Calculated properties

LDA predicts that BaNiPF in P4/nmm (-1.6% biaxial strain in the (001) plane) has a N(E) within ~0.2 eV of E_F of 0.435 states/eV per atom.
PBEsol predicts that full-Heusler TiRu2Ga has a N(E) within ~0.2 eV of E_F of 0.874 states/eV per atom and a mean Fermi speed of 3.380 10⁵ m/s.
HSE06 predicts that hexagonal Cu3 Sn1 in No. 194 (under biaxial strain of +2% in the (0001) plane) has a N(E) within ~0.2 eV of E_F of 0.221 states/eV per atom and a direction-averaged in-plane stress σ_ip (positive for tension) of 3.260 GPa.
PBEsol predicts that hexagonal Au1 Ga1 Pt1 in No. 194 has a N(E) within ~0.2 eV of E_F of 0.336 states/eV per atom.
SCAN predicts that Pt3Cd in Pm-3m (on the lattice of Pt3Ag) has a N(E) within ~0.2 eV of E_F of 0.874 states/eV per atom.
r²SCAN gives orthorhombic O1 Ti2 Zr1 in No. 65 a N(E) within ~0.2 eV of E_F of 0.567 states/eV per atom and a mean Fermi speed of 3.146 10⁵ m/s.
PBEsol gives trigonal Ir1 Pt2 in No. 164 a N(E) within ~0.2 eV of E_F of 1.501 states/eV per atom, a mean Fermi speed of 3.985 10⁵ m/s, a Voigt–Reuss–Hill shear modulus of 115.9 GPa, a Young's modulus (Voigt–Reuss–Hill average) of 310.2 GPa, an elastic stiffness coefficient c11 of 469.0 GPa and an elastic stiffness coefficient c12 of 258.5 GPa.
HSEsol+SOC gives MoO2I2 in C2/c (at 6 GPa) a N(E) within ~0.2 eV of E_F of 0.099 states/eV per atom.
PBEsol gives NbW in Fd-3m a N(E) within ~0.2 eV of E_F of 0.617 states/eV per atom and a mean Fermi speed of 7.684 10⁵ m/s.
r²SCAN predicts that tetragonal Al1 Ba1 Mg1 in No. 139 (-1% strain applied along the [110] axis) has a N(E) within ~0.2 eV of E_F of 0.627 states/eV per atom, a strain energy of 0.418 meV/atom and a uniaxial stress (tension positive) of -0.474 GPa.
rVV10 gives trigonal S1 Se1 Ti1 in No. 164 a N(E) within ~0.2 eV of E_F of 0.258 states/eV per atom.
HSE06 predicts that NiAs-type TiAs in P63/mmc (at 6 GPa) has a N(E) within ~0.2 eV of E_F of 0.579 states/eV per atom and a mean Fermi speed of 3.311 10⁵ m/s.
HSEsol+SOC predicts that monoclinic Cl1 Cs1 Li1 O2 in No. 8 has a N(E) within ~0.2 eV of E_F of 0.210 states/eV per atom.
AM05 gives tetragonal Ag5 Rh1 in No. 123 a N(E) within ~0.2 eV of E_F of 0.712 states/eV per atom, an electron spin polarization in an energy window around E_F of -25.93 % and a maximum local spin moment of 0.490 μ_B.
HSE06 gives tetragonal Al2 Ir1 Ta2 W3 in No. 99 a N(E) within ~0.2 eV of E_F of 0.425 states/eV per atom.
HISS gives rock-salt GaTe in No. 225 (+4.5% shear, axes [001] and [110]) a N(E) within ~0.2 eV of E_F of 0.372 states/eV per atom, a mean Fermi speed of 11.83 10⁵ m/s, a strain energy of -0.426 meV/atom and a shearing stress of 0.245 GPa.
HSE06 gives cubic Al1 La3 O1 in No. 221 a N(E) within ~0.2 eV of E_F of 0.385 states/eV per atom.
BEEF-vdW gives cubic Al1 Fe1 Mn1 W1 in No. 216 a N(E) within ~0.2 eV of E_F of 0.215 states/eV per atom, a mean Fermi speed of 2.132 10⁵ m/s, a Voigt–Reuss–Hill shear modulus of 144.1 GPa, a Young's modulus (Voigt–Reuss–Hill average) of 361.0 GPa, an elastic stiffness coefficient c11 of 427.2 GPa and an elastic stiffness coefficient c12 of 151.2 GPa.
HSE06 predicts that orthorhombic Mo1 Nb5 in No. 65 (-2.4% strain applied along the [010] axis) (remark: doubtful: differences from other cells or methods may come from unequal k-meshes, smearings or other settings) has a N(E) within ~0.2 eV of E_F of 0.955 states/eV per atom, a strain energy of 3.432 meV/atom and a uniaxial stress (tension positive) of -1.731 GPa.
r²SCAN gives TiPtNiAl in F-43m a N(E) within ~0.2 eV of E_F of 0.793 states/eV per atom, a mean Fermi speed of 3.165 10⁵ m/s, a direction-averaged ω_p of 3.979 eV and a direction-averaged ρλ of 10.45 10⁻¹⁶ Ω m².
r²SCAN-L predicts that hexagonal Ga2 Pd1 Pt1 Ti2 in No. 187 (at 8 GPa) has a N(E) within ~0.2 eV of E_F of 0.598 states/eV per atom.
LDA predicts that rhombohedral Au1 O2 Pd1 in No. 166 (in the unit cell of PdGaO2) has a N(E) within ~0.2 eV of E_F of 0.724 states/eV per atom and a mean Fermi speed of 3.799 10⁵ m/s.
LDA predicts that rhombohedral As1 Cu1 Ge1 Te1 in No. 160 has a N(E) within ~0.2 eV of E_F of 0.288 states/eV per atom, a mean Fermi speed of 4.593 10⁵ m/s, a Voigt–Reuss–Hill shear modulus of 19.39 GPa, a Young's modulus (Voigt–Reuss–Hill average) of 53.06 GPa, an elastic stiffness coefficient c11 of 88.76 GPa and an elastic stiffness coefficient c12 of 64.39 GPa.
rev-vdW-DF2 predicts that hexagonal Cd1 Pd2 Zn6 in No. 189 has a N(E) within ~0.2 eV of E_F of 0.324 states/eV per atom.